Computed values

compound; case; functional; remark; result
aqueous cleavage of the Si-H bond of SiH(SiH3)2-H (a cluster model of silicon) by HF with acetic acid; reactants plus 3 explicit H2O, preformed etchant complex conc. 1 M, associative mechanism; LC-ωPBE-D3(BJ)/SMD//B3LYP-D4; this method missed its lab check; "free energy of the pre-reaction complex with respect to the isolated reactants at 25 °C 29.4 kJ/mol; ΔGIM relative to the sum of the isolated reactants (adduct intermediate, T = 25 °C) 84.9 kJ/mol; ΔG(separated reactants → product complex) at 25 °C -28.4 kJ/mol"
gas-phase reaction MoCl5 + Si(OCH3)(OSiH3)3 → Mo(OSi(OSiH3)3)Cl4 + CH3Cl; "second reactant: a molecular model of a methoxy group; surface modeled: silica"; ωB97X-D3(BJ); -; "entropy change from separated reactants to the transition state on the doublet potential energy surface at 298 K and 1 bar -232.0 J/(mol K); vibrational zero-point component of Δ‡H on the doublet PES referenced to the separated reactants -2.2 kJ/mol"
(101) surface of α-cristobalite SiO2 with 4.9 Q³ silanols/nm²; band of the C-H stretch of CH bonded to two C and Hf (8 modes per cell) at the reacting site after the step O-H* + Hf(MeCp)2Me(OMe) → O-Hf(MeCp)2(OMe)* + CH4, slab model with a cell area of 1.6 nm²; PBEsol; "not checked against measurements; the product may have lower forms"; IR intensity per cell with the field normal to the surface 22 km/mol
pristine surface of amorphous InGaZnO4; "C atom (in C4H10Al; bonded to 2 H, C and Al; C-C 1.53 Å, C-Al 1.97 Å) of reacted AlEt3 (split into C4H10Al (on O) and C2H5 (on Ga)), 0.86 nm⁻² coverage"; r²SCAN ΔSCF on r²SCAN+rVV10 geometries; "not checked against measurements; one small patch, and a learned potential made the glass; other products may be lower"; "ΔBE(C 1s) vs. C bonded to 2 H, C and Al in AlEt3(g) -0.67 eV; initial-state part of the C 1s shift (relative to C bonded to 2 H, C and Al in gaseous AlEt3) 0.32 eV; final-state (screening) part of the C 1s shift (relative to C bonded to 2 H, C and Al in gaseous AlEt3) -0.99 eV"
monoclinic HfO2; N(i)-Si(Hf) complex, charge 0, spin 1/2, about C1 symmetry, nucleus: O with 1 N at 1.33 Å and 2 Hf at 2.14 to 2.15 Å, 1.33 Å from the atom with the most spin; r²SCAN on HSE06 geometries; this charge is never the stable one; net unpaired spin inside the atomic Voronoi polyhedron 0.178 electrons
Si(110) with H termination away from the reaction site; reaction Ga(C2H5)3(g) → Ga(C2H5)2* + C2H5* (dissociative adsorption) at two bonded surface atoms (bare Si and bare Si), 1.25 nm² simulation cell; HSE06-D3(BJ)//r²SCAN+rVV10 with a ωB97M-V cluster correction; not checked against measurements; "energy of adsorption before reaction, with negative values for bound states -0.92 eV; reaction energy relative to the separated reactants -3.21 eV"
2H-MoS2; Zn(Mo) center; r²SCAN+rVV10 with HSE06 band edges; -; "(−/0) acceptor level above the valence band 0.38 eV; (−/0) acceptor level below the conduction band 1.10 eV; (2−/−) double acceptor level above the valence band 1.05 eV; (2−/−) double acceptor level below the conduction band 0.43 eV"
β-ZrF4(100) surface; reaction Zr* + 4 F* + 2 Ga(NMe2)3(g) → Zr vacancy + ZrF2(NMe2)2(g) + 2 GaF(NMe2)2(g) at a top Zr atom (originally bonded to 6 F), in-plane supercell area: 1.54 nm2; r²SCAN+rVV10; this method missed its lab check on which materials etch; overall ΔE per removed atom 4.30 eV
palladium at the coincidence-lattice interface between the (001) faces of Mo and TiN; one solute atom per 0.79 nm², with TiN strained -0.7% and -0.7% to fit a 8:9 surface-cell match at 45° rotation; r2SCAN; "this method missed its lab check; an idealized interface, with no sites tried inside the TiN"; "Δ(2γ_int) per solute atom in the Rice-Wang model, solute on the TiN fracture surface (negative = embrittling) 3.30 eV; areal change in work of separation caused by the solute (negative if embrittling), solute on the TiN fracture surface 0.67 J/m²"
Ni(111) with adsorbed CH3NC(CH3)NCH2; -; optB88-vdW//rev-vdW-DF2; the same calculation in rev-vdW-DF2 missed its lab check; "E_ads (negative if bound) -2.60 eV; formation energy relative to CH4(g), NH3(g) and H2(g) 3.43 eV"
Ca-Si co-doped wurtzite Al0.67Sc0.33N with 4.17% Ca and 4.17% Si on the cation sites; unstressed, disorder represented by a single Al28Sc16Si2Ca2N48 quasirandom cell; PBEsol; not checked against measurements; "unit-cell parameter a 3.283 angstrom; unit-cell dimension along the c axis 5.016 angstrom"
dissociation of adsorbed CH3F into adsorbed CH3 and an adsorbed F atom on Al-terminated γ-TiAl(110); -; RPBE//rev-vdW-DF2; "may include the slab's own magnetism; the program warned about an electronic state"; "forward barrier Ea,fwd, referenced to the adsorbed reactant 0.54 eV; transition-state energy relative to the gas-phase reactant 0.58 eV"